With r2SCAN+rVV10, we obtain for the reaction Si2H6 → SiH3* + SiH3* on amorphous HfO2 with 6.7 OH per nm² (1.19 nm² cell) (remark: this method missed its lab check on barriers; one patch of a glass that a learned potential made; other bonds change too) an activation energy from the adsorbed state of 0.74 eV and an E_TS − E(separated reactants) of 0.13 eV.

With transition-state theory on optB88-vdW//r2SCAN+rVV10, we obtain for the reaction [C6H5N]H* + Mo(NtBu)2(NMe2)2 → [C6H5N]Mo(NtBu)2(NMe2)* + HNMe2 (Mo(NtBu)2(NMe2)2 = bis(tert-butylimido)bis(dimethylamido)molybdenum) at a full inhibitor layer of aniline (bound by aniline → C6H6N* + ½ H2; 2.7 per nm²) on bare W(110) (1.48 nm² cell, gas at 10 Pa) (remark: not checked against measurements; with estimated vibrations) an Arrhenius activation energy for desorption of the gaseous product at 250 °C of 0.77 eV and a base-10 logarithm of the product desorption rate constant in s⁻¹ at 250 °C of 9.4.

Calculations on the reaction C-H* + RuO4 → C-(RuO4·H)* on α-cristobalite SiO2(101) with a surface OCH3 density of 4.9 nm⁻² (surface cell area 1.63 nm²) with HSE06-D3(BJ)//r2SCAN+rVV10 (remark: not checked against measurements) yield a reaction energy from the separated reactants to the adsorbed products, with the surface annealed of -2.45 eV.

With rev-vdW-DF2//r2SCAN+rVV10, we obtain for a full inhibitor layer of tris(dimethylamino)(methyl)silane (bound by SiMe(NMe2)3 → SiC7H20N3* + ½ H2) on bare TiN(100) slab (A = 1.78 nm², θ = 1.1 molecules nm⁻²) (remark: r2SCAN+rVV10 missed its lab check on layers' densities and losses; its electronic state is in doubt; this layer may not form) a reaction energy per molecule, averaged over the layer of -0.61 eV.